Simulation summary

We ran r2SCAN on a complex of a carbon dopant on a silicon site and a gallium dopant on a silicon site in α-quartz O2Si (charge -1, C1 symmetry, local vibrational mode: the 5th highest of 5, in a phonon gap) (remark: its lab check passed, but had no case like this; may lie within the host's longitudinal optical band) and found that its harmonic wavenumber is 913 cm-1 and its harmonic wavenumber (¹³C in place of ¹²C at the defect's C) is 891 cm-1. When the reaction PH3* → PH2* + H* on Si-terminated Mo3Si(110) is calculated with harmonic transition-state theory on rev-vdW-DF2 (remark: this method missed its lab check on barriers), the log10 of the forward rate constant in s⁻¹ (200 °C) is 8.7, the log10 of the forward rate constant in s⁻¹ (300 °C) is 9.3, the log10 of the forward rate constant in s⁻¹ (400 °C) is 9.8, the log10 of the backward rate constant in s⁻¹ (300 °C, per site at unit coverages) is 11.0 and the log10 of the reaction probability per collision from the gas (300 °C) is 0.0. When the Si–N scission of a water-solvated silicon nitride cluster (Si(NH2)3-NH2) by HF in combination with the H3O⁺ cation (associative mechanism, 3 additional explicit waters, preformed etchant complex at 1 mol/L) is calculated with ωB97M-V/C-PCM//B3LYP-D4 (remark: this method missed its lab check), the Gibbs energy of the third intermediate relative to the separated reactants (adduct, 25 °C) is -121.4 kJ/mol, the Gibbs energy of the fourth intermediate relative to the separated reactants (adduct, 25 °C) is -111.0 kJ/mol, the Gibbs energy of the fourth transition state relative to the separated reactants (Si-F forms, 25 °C) is -86.5 kJ/mol, the Gibbs energy of the fifth intermediate relative to the separated reactants (adduct, 25 °C) is -163.8 kJ/mol, the Gibbs energy of the sixth intermediate relative to the separated reactants (adduct, 25 °C) is -165.2 kJ/mol and the Gibbs energy of the fifth transition state relative to the separated reactants (Si-N breaks, 25 °C) is -144.6 kJ/mol. When c-C5H6/IrAl(110) (Al/Ir-terminated) is calculated with detailed balance with unit sticking on rev-vdW-DF2 (remark: this method missed its lab check on binding energies), the log10 of the desorption rate constant in s⁻¹ (200 °C) is -2.9, the log10 of the desorption rate constant in s⁻¹ (300 °C) is 0.8 and the log10 of the desorption rate constant in s⁻¹ (400 °C) is 3.4. We ran r²SCAN+rVV10 on an unsupported 6-cation-layer (011) slab cleaved from ferroelectric o-ZrO2 (Pca21) (P ∥ c, F⁻(ads) on the P+ face and substitutional F_O on the P− face, 1 of each per 38 Å² cell) (remark: not checked against measurements) and found that its mean bond length of F bound to 1 cation (at the polarization's positive face) is 1.91 Å, its mean Bader charge of F bound to 1 cation (at the polarization's positive face) is -0.70 e, its mean bond length of O bound to 2 cations (at the polarization's positive face) is 1.99 Å, its mean Bader charge of O bound to 2 cations (at the polarization's positive face) is -1.25 e, its mean bond length of O bound to 3 cations (at the polarization's positive face) is 2.11 Å and its mean Bader charge of O bound to 3 cations (at the polarization's positive face) is -1.30 e. When the gas-phase ligand exchange NbF5 + SiH(CH3)3 → NbHF4 + SiF(CH3)3 is calculated with ωB97X-D3(BJ), the Nb-F distance (reacting bond in the first reactant) is 1.87 Å, the Nb-F Mayer bond order (reacting bond in the first reactant) is 0.93, the Hirshfeld charge on the Nb in the first reactant is 1.16 e, the Si-H distance (reacting bond in the second reactant) is 1.49 Å, the Si-H Mayer bond order (reacting bond in the second reactant) is 0.94 and the Hirshfeld charge on the Si in the second reactant is 0.36 e. We ran r²SCAN+rVV10 on Ba-doped polar orthorhombic HfO2 (Pca2₁) with Ba on 3.12% of cation sites and charge-compensating vacancies on 1.56% of O sites ((111) film, in-plane biaxial strain 0%, a single quasi-random Hf31BaO63 configuration) and found that its mean Born effective charge of Ba is 2.86 e, its mean Born effective charge of Hf is 5.18 e and its mean Born effective charge of O is -2.60 e. We ran LC-ωPBE-D3(BJ)/SMD//B3LYP-D4 on the reaction of S(O)2(OH)(OOH) with Si2H6 in water to give H2SO4 and SiH3(OSiH3) (in pure water, 1 M undissociated molecules, continuum solvation only) (remark: checked against only a few measurements) and found that its Gibbs energy of reaction at 25 °C is -516.6 kJ/mol. When a Ga atom (bonded to 4 O at 1.82 to 1.88 Å) (the higher in coupling of 2 such) in In-Ga-Zn oxide (amorphous, 1:1:4 metal atomic ratio) (defect-free quenched configuration #4) is calculated with r²SCAN with semicore states (remark: such values missed their lab check; a learned potential made the glass), the quadrupole coupling C_Q of ⁷¹Ga is 14.3 MHz. We ran r²SCAN-D4/SMD//B3LYP-D4 on the formation of GaF(OH)2(H2O) and Sn(OH)4 from HF and Sn(OH)3(OGa(OH)2(H2O)) in an aqueous medium (in pure water, 1 M undissociated molecules, continuum solvation only) (remark: checked against only a few measurements; the continuum hydrates HF too weakly) and found that its Gibbs energy of reaction at 25 °C is -41.3 kJ/mol. When free-standing monolayer 1H-MoSe2 with one Se vacancy in the upper face (2D periodic supercell with 80 atoms) is calculated with HSE06+rVV10 on r²SCAN+rVV10 geometries, the highest filled level relative to the vacuum (upper face) is -5.84 eV and the lowest empty level relative to the vacuum (upper face) is -4.23 eV. We ran optB88-vdW//r²SCAN+rVV10 on the reaction N-H* + HfCp(NMe2)3 → N-Hf(C5H5)(NMe2)2* + HNMe2 (HfCp(NMe2)3 = (cyclopentadienyl)tris(dimethylamido)hafnium) at a full inhibitor layer of benzotriazole (bound by benzotriazole + NH2* → C6H4N3* + NH3; 3.4 per nm²) on a-Si3N4 slab terminated by NH2 (4.3 nm⁻²) and NH (4.3 nm⁻²) (surface cell area 1.16 nm²) (remark: not checked against measurements; from a constrained structure, not a true saddle; its edge-sharing tetrahedra may be unusually reactive; one patch of a glass that a learned potential made; the slab has a lower form) and found that its transition-state energy (relative to the separated reactants) is 4.64 eV, its activation barrier (from the adsorbed state) is 5.64 eV and its shift of the transition-state energy by the inhibitor (inhibited less uninhibited surface, each at its best site) is 5.25 eV. When Be-alloyed rock-salt MgO containing 4 Be in place of Mg per 16 formula units (one quasi-random cell, (111) film clamped to the lattice of VN, space group P1, pseudocubic axes a ≤ b ≤ c, single domain at 0 K and fixed strain) is calculated with PBEsol (remark: not checked against measurements; for one orientation of the dopants; r2SCAN+rVV10 missed a lab check of how strain shifts anatase's soft mode; r2SCAN+rVV10 misses the rise in permittivity seen in real (Be,Mg)O films), the polarization induced by 1 MV/cm (normal to the film, in the softer sense) is 0.86 μC/cm² and the energy density stored at 1 MV/cm (normal to the film, in the softer sense) is 0.43 J/cm³. When hydrolytic cleavage of the silicon–germanium bond of the SiGe model compound SiH2(GeH3)-GeH3 by H3O⁺ in aqueous acid (direct reaction in 1 M etchant without forming an adduct, 3 extra explicit solvent waters) is calculated with PBE0-D3(BJ)/SMD//B3LYP-D4 (remark: this method missed its lab check; the change with temperature is unreliable; probably too high, as the hydronium must stay beside the bond; ωB97M-V's barriers for Ge and SiGe are far above those from measured etch rates), the log10 of the Eyring rate per bond in s⁻¹ (80 °C, 1 mol/L of etchant) is -12.9 and the log10 of the Eyring rate per bond in s⁻¹ (160 °C, 1 mol/L of etchant) is -10.0. We ran ωB97M-V/SMD//B3LYP-D4 on the second intermediate in the aqueous oxidation of the Si-Ge bond of SiH2(OH)-Ge(GeH3)3 (a cluster model of SiGe) by H2O2 (3 further explicit waters, etchant at 1 mol/L, multistep oxidation; at this point: adduct) and found that its Si-Ge Wiberg bond order (bond to the leaving group) is 0.94, its intrinsic atomic orbital charge on the central Si is 0.86 e and its intrinsic atomic orbital charge on the leaving Ge is -0.17 e. We ran r2SCAN on an O atom (bonded to 2 In and 1 Ga; 3.46 Å from the defect) at interstitial H (charge -1; as a hydroxyl; nearest metals Ga at 2.5 Å, Zn at 2.7 Å, In at 2.7 Å, Zn at 3.1 Å and In at 3.2 Å) in amorphous In-Ga-Zn oxide (In:Ga:Zn = 4:1:1) (remark: such values missed their lab check; a learned potential made the glass; it may ionize in a larger cell; metals trap two of the electrons, and in HSE06 such forms are almost never as stable as charge +1) and found that its quadrupole coupling C_Q of ¹⁷O is -3.58 MHz and its field-gradient asymmetry η is 0.79. When an O vacancy near the interface of SiO2 on the polar faces of GaN (N-face (000-1) GaN/a-SiO2 interface 2, site 2.7 Å into the SiO2, bonded to 2 Si, EF = E_VBM of GaN, μ from O2 molecules) is calculated with HSE06 (remark: one site in one model; not checked against measurements), the formation energy (charge +1) is 3.17 eV and the formation energy (charge 0) is 5.67 eV. When the H-loss channel forming HOCH2CH2O⁻ in DEA to gaseous HOCH2CH2OH (parent molecule: ethylene glycol) is calculated with PBE0-D3(BJ)//ωB97X-D3(BJ) (remark: not checked against measurements), the thermochemical threshold energy at 0 K is 2.13 eV. We ran rev-vdW-DF2//r²SCAN+rVV10 on the reaction [C2H3O2]* + Ru(tmm)(CO)3 → [C2H3O2]Ru(tmm)(CO)2* + CO (Ru(tmm)(CO)3 = tricarbonyl(trimethylenemethane)ruthenium) at a full inhibitor layer of acetic acid (bound by AcOH → C2H3O2* + ½ H2; 6.8 per nm²), less one molecule per cell, on clean (0001) surface of cobalt (surface cell area 1.47 nm²) (remark: not checked against measurements; from a constrained structure, not a true saddle; the true top may be higher) and found that its transition-state energy (relative to the separated reactants) is 1.38 eV and its activation barrier (from the adsorbed state) is 1.98 eV. When tetrakis(dimethylamido)hafnium adsorbed on a full inhibitor layer of (dimethylamino)trimethylsilane (bound by SiMe3(NMe2) + H* → SiC3H9* + C2H7N; 3.9 per nm²) on a-Ta2O5 with a surface OH coverage of 4.7 per nm² (surface cell area 1.27 nm²) is calculated with rev-vdW-DF2//r²SCAN+rVV10 (remark: not checked against measurements; one patch of a glass that a learned potential made; the slab has a lower form), the molecular adsorption energy (negative if bound) is -0.62 eV. When the gas-phase dissociation 4-MeOC6H4NH2 → C7H7O (SMILES COc1cc[c]cc1) + NH2 (parent molecule: 4-methoxyaniline) is calculated with B2GP-PLYP-D3(BJ)//ωB97X-D3(BJ) (remark: not checked against measurements), the bond dissociation energy at 0 K is 4.41 eV. When an O vacancy with added H (charge +1; 1.3 Å into the Si from the interface; nearest its centre are Si at 0.9 Å, H at 1.1 Å and O at 1.9 Å) in a stack of SiO2/Si(001) stack (structure 2) is calculated with PBEsol on HSE06 geometries (remark: atoms' shifts narrowly missed their lab check; one small model of the interface), the initial-state Si 2p binding-energy shift caused by the defect (mean over 2 atoms 3.1 Å from the defect's centre, the highest in value of 3 sorts there) is 0.59 eV, the initial-state O 1s binding-energy shift caused by the defect (one atom 3.4 Å from the defect's centre) is 0.46 eV, the initial-state O 1s binding-energy shift caused by the defect (one atom 3.6 Å from the defect's centre) is 0.61 eV, the initial-state O 1s binding-energy shift caused by the defect (one atom 3.9 Å from the defect's centre) is 0.43 eV, the initial-state Si 2p binding-energy shift caused by the defect (one atom 3.9 Å from the defect's centre) is 0.37 eV and the initial-state Si 2p binding-energy shift caused by the defect (one atom 4.0 Å from the defect's centre) is 0.44 eV. We ran r²SCAN+rVV10 on the reaction Si-C + H2O → Si-OH + H-C of one molecule with one Si-C bond in hydrogenated amorphous SiC with 42 atomic percent hydrogen (simulated as Si40C44H60) (at one 1.88 Å bond picked as typical, with the attacked Si bonded to 4 C, and the leaving C to 2 H and 2 Si at angles of 107°, 108° and 111° to the bond, with the molecule beside it, before it reacts) (remark: the glass is a bond-switching model) and found that its Bader charge of the attacked Si is 2.72 e, its Bader charge of the leaving C is -1.42 e, its Bader charge of the molecule's O is -1.25 e and its Bader charge of the transferred H is 0.60 e. When H loss from cyclo[C(CH2CH3)CH2CH2CH2CH2]* to the surface, giving cyclo[C(CH2CH3)CH2CH2CH2CH]* + H*, on Ir(111) is calculated with r²SCAN+rVV10//rev-vdW-DF2 (remark: the same calculation in rev-vdW-DF2 missed its lab check), the activation barrier from the adsorbed reactant is 0.27 eV.